Q: What does r2SCAN+rVV10 give for the (010) surface plane of CdZnTe2 (space group Cm, no. 8) (CdZnTe2 termination above CdZnTe2)?
A: The displacement of surface cadmium atoms away from the middle of the slab is -0.52 Å and the displacement of surface zinc atoms away from the middle of the slab is -0.60 Å.

Q: What does RPA+ on HSE06's orbitals give for O migration by the vacancy mechanism in Si (diamond-cubic, on Si's site, paired with a vacancy of Si, charge 0, unpaired electrons: 2) (remark: If the spin changes on the way, to 0 unpaired electrons, the barrier in r2SCAN could be as low as 1.97 eV; If the spin changes on the way, to 0 unpaired electrons, the barrier in HSE06 could be as low as 2.16 eV; In r2SCAN, in the smaller cell, this record's own spin lies at only 1.89 eV at the highest saddle of the path with 0 unpaired electrons; The program warned of gap_may_close and lost_moment; this method missed its lab check)?
A: The migration energy barrier for 3D percolation is 2.31 eV.

Task: estimate the r2SCAN meta-GGA result for Ga as a dilute alloying solute in G-phase Zr6Co16Si7 (remark: it replaces Si).
Answer: dissolution enthalpy under solute-saturated conditions 0.17 eV and volume change of the host lattice 4.3 Å³ per solute atom

Task: estimate the r2SCAN meta-GGA result for the (011) surface of LaMg5Ir2 (space group Immm) (ending in half a plane of Mg over Ir).
Answer: mean of the two principal surface stresses (tension positive) 1.8 N/m

Q: What does PBE0 give for Sn on Hf's site next to interstitial F in monoclinic HfO2 (space group P21/c) (remark: Sn_Hf–F_i(+1) can rearrange into a lower defect; Sn_Hf–F_i(+1) is lower with its parts further apart; Sn_Hf–F_i can rearrange into a lower defect)?
A: The E(+/0) - E_VBM is 0.98 eV.

Q: What does r2SCAN+rVV10 give for a random alloy of Hg0.636Pb0.364Te (space group Cm) (remark: The cell didn't keep the structure that is given, since its atoms moved up to 2.8 Å from their sites and it was strained by 33%, so its values are those of a distorted form; The semilocal gap was 0.11 eV narrower at other k-points than at the end members' valleys, so the gap is too wide by about that)?
A: The formation enthalpy is -0.20 eV/atom.

Task: estimate the r2SCAN meta-GGA result for the neutral V_Hf defect in BaHfS3 (space group Pnma, no. 62) (under hafnium-rich conditions).
Answer: Δμ_tot 0.0 Bohr magnetons

Q: What does r2SCAN with HSE06 band edges give for the Mn_Cu defect in RbCu2VS4 (space group Ama2, no. 40) (site multiplicity 4, Wyckoff letter b, coordinates 0.25, 0.4, 0.25)?
A: The no. of unpaired electrons for defect charge +1 is 5, the no. of unpaired electrons for defect charge 0 is 4 and the no. of unpaired electrons for defect charge -1 is 3.